DFT results

AgSbTeSe (space group P4/mmm); HSE06; calculated electronic band gap Eg with SOC included: 0.00 eV
PdBaSb3 (space group Cmcm); r²SCAN+rVV10; calculated electronic band gap Eg with SOC included: 0.00 eV
AgTe2Se4 (space group P-1); r²SCAN+rVV10; calculated electronic band gap Eg with SOC included: 0.00 eV
Sn2GaMg4 (space group P1); r2SCAN; calculated electronic band gap Eg with SOC included: 0.00 eV